Computed values

Q: What does r2SCAN give for CuFeIrS4 (Imma)?
A: The ΔHf is -0.5 eV/atom.

Q: What does r2SCAN give for Ba2N3V (Cmcm)?
A: The electron band mass is 0.51 m0.

Task: estimate the r²SCAN+rVV10 result for C2H8BiGeNS4 (P21).
Answer: volume 14 Å³/atom

Q: What does r2SCAN give for NaSe2V (R-3m)?
A: The σ_abs/V for a small spherical nanoparticle in water at λ = 400–700 nm is 7.0 μm²/μm³ and the σ_abs/V for a small spherical nanoparticle in water at λ = 700–1350 nm is 2.7 μm²/μm³.